1. trigonal Pd₂Te₃ [P3̄m1, no. 164], neutral Pd-site vacancy (7-fold site), periodic cell with 30 atoms: r2SCAN meta-GGA mean outward relaxation of the nearest neighbours around the defect 0.040 Å, max. displacement of host atoms 0.123 Å
2. Ag11CuSn3Sb [Pmm2], neutral Ag vacancy (site 6 of 6), 32-atom cell: r2SCAN meta-GGA mean outward relaxation of the nearest neighbours around the defect -0.042 Å, max. displacement of host atoms 0.072 Å
3. orthorhombic CrFeIr₂ [Pmm2, no. 25], neutral Ir-on-Cr antisite defect, periodic cell with 32 atoms: r2SCAN meta-GGA (remark: doubtful) mean outward relaxation of the nearest neighbours around the defect 0.020 Å, max. displacement of host atoms 0.081 Å
4. monoclinic Zr₈NO₃ [C2/m, no. 12], neutral O-site vacancy (site 1 of 2), periodic cell with 36 atoms: r2SCAN meta-GGA mean outward relaxation of the nearest neighbours around the defect 0.033 Å, max. displacement of host atoms 0.044 Å
5. Rb3NaBe2F8 [P-3m1], neutral Rb vacancy (12-fold site), 28-atom cell: r2SCAN meta-GGA mean outward relaxation of the nearest neighbours around the defect 0.084 Å, max. displacement of host atoms 0.247 Å
6. tetragonal LiYS₂ [I4₁/amd, no. 141], neutral Y-on-Li antisite defect, periodic cell with 32 atoms: r2SCAN meta-GGA mean outward relaxation of the nearest neighbours around the defect -0.005 Å, max. displacement of host atoms 0.179 Å
7. orthorhombic Ag₂SnGeTe₄ [Fmm2, no. 42], neutral Sn-site vacancy, periodic cell with 32 atoms: r2SCAN meta-GGA mean outward relaxation of the nearest neighbours around the defect -0.138 Å, max. displacement of host atoms 0.221 Å
8. orthorhombic Cd₂ZnS₃ [Pmn2₁, no. 31], neutral Zn-on-Cd antisite defect (site 2 of 2), periodic cell with 24 atoms: r2SCAN meta-GGA mean outward relaxation of the nearest neighbours around the defect -0.159 Å, max. displacement of host atoms 0.167 Å
9. tetragonal Sc₄Co₃Ga [P4/mmm, no. 123], neutral Co-site vacancy (site 1 of 2), periodic cell with 32 atoms: DFT (PBEsol) mean outward relaxation of the nearest neighbours around the defect -0.009 Å, max. displacement of host atoms 0.110 Å
10. tetragonal Mg₇Au₂In [I4/mmm, no. 139], neutral In-site vacancy, periodic cell with 50 atoms: r2SCAN meta-GGA mean outward relaxation of the nearest neighbours around the defect -0.009 Å, max. displacement of host atoms 0.063 Å
11. rhombohedral TiMo₇ [R3̄m, no. 166], neutral Mo-site vacancy (site 3 of 3), periodic cell with 32 atoms: r2SCAN meta-GGA mean outward relaxation of the nearest neighbours around the defect -0.028 Å, max. displacement of host atoms 0.085 Å
12. rhombohedral Hf₂Nb₂WC₅ [R3m, no. 160], neutral Nb-site vacancy (site 1 of 2), periodic cell with 40 atoms: r2SCAN meta-GGA mean outward relaxation of the nearest neighbours around the defect 0.070 Å, max. displacement of host atoms 0.196 Å
13. tetragonal Ag₉Zn₂Ga [P4/mmm, no. 123], neutral Zn-site vacancy, periodic cell with 24 atoms: r2SCAN meta-GGA mean outward relaxation of the nearest neighbours around the defect -0.016 Å, max. displacement of host atoms 0.077 Å
14. triclinic HfZrTiPd₄As₄ [P1, no. 1], neutral As-site vacancy (next to 4 Pd, 2 Ti and 2 Zr), periodic cell with 33 atoms: r2SCAN meta-GGA mean outward relaxation of the nearest neighbours around the defect -0.063 Å, max. displacement of host atoms 0.297 Å
15. cubic In₇Te [Fm3̄m, no. 225], neutral In-on-Te antisite defect, periodic cell with 32 atoms: r2SCAN meta-GGA mean outward relaxation of the nearest neighbours around the defect -0.050 Å, max. displacement of host atoms 0.050 Å
16. monoclinic Ti₃VGe₄Si₄ [C2, no. 5], neutral Si-on-Ge antisite defect (next to 3 Ge, 2 Si, 2 Ti and 3 V), periodic cell with 36 atoms: r2SCAN meta-GGA mean outward relaxation of the nearest neighbours around the defect -0.028 Å, max. displacement of host atoms 0.044 Å
17. HfTiMoNi [P4mm], neutral Ni vacancy, 32-atom cell: r2SCAN meta-GGA mean outward relaxation of the nearest neighbours around the defect 0.010 Å, max. displacement of host atoms 0.047 Å
18. triclinic Pb₈S₄Se₃Te [P1̄, no. 2], neutral Se-site vacancy (site 2 of 2), periodic cell with 32 atoms: r2SCAN meta-GGA mean outward relaxation of the nearest neighbours around the defect -0.092 Å, max. displacement of host atoms 0.106 Å
19. tetragonal Ir₂RhNiAl₄ [P4mm, no. 99], neutral Ir-on-Ni antisite defect, periodic cell with 32 atoms: r2SCAN meta-GGA mean outward relaxation of the nearest neighbours around the defect 0.049 Å, max. displacement of host atoms 0.052 Å
20. monoclinic Zr₄NiSi₄ [C2/m, no. 12], neutral Zr-site vacancy (next to 3 Ni, 6 Si and 5 Zr), periodic cell with 27 atoms: r2SCAN meta-GGA mean outward relaxation of the nearest neighbours around the defect -0.014 Å, max. displacement of host atoms 0.072 Å
21. Cd2Hg2S3Te [Pm], neutral Hg-on-Te antisite, 32-atom cell: r2SCAN meta-GGA mean outward relaxation of the nearest neighbours around the defect -0.001 Å, max. displacement of host atoms 0.800 Å
22. tetragonal Ba₂Sc₂Sb₂P [I4/mmm, no. 139], neutral P-on-Sb antisite defect, periodic cell with 35 atoms: r2SCAN meta-GGA mean outward relaxation of the nearest neighbours around the defect -0.242 Å, max. displacement of host atoms 0.243 Å
23. tetragonal CaCoNiGe₂ [I4̄m2, no. 119], neutral Co-site vacancy, periodic cell with 25 atoms: r2SCAN meta-GGA mean outward relaxation of the nearest neighbours around the defect -0.132 Å, max. displacement of host atoms 0.156 Å
24. rhombohedral Ti₂PtNiSi₂ [R3m, no. 160], neutral Ti-site vacancy (10-fold site), periodic cell with 24 atoms: r2SCAN meta-GGA mean outward relaxation of the nearest neighbours around the defect -0.135 Å, max. displacement of host atoms 1.238 Å